First-principles data

Ca2Rh (C2/m, #12); r²SCAN; principal EFG component Vzz at the Rh site 2.80 ×10²¹ V/m²; asymmetry parameter η of the Rh EFG tensor 0.22
troilite FeS; r2SCAN+SOC; orbital contribution to the Fe magnetic moment with spins oriented along the c axis 0.046 μB; Fe orbital moment for magnetization along the a axis 0.040 μB
MnTi4S8 (P-3m1, #164); r2SCAN+rVV10; V/N 18 Å^3/atom
NbPd2Au (Pmmn, #59); r²SCAN; color coordinate L* 80; CIELAB a* 0.00; yellowness (b*) 2; C*ab 2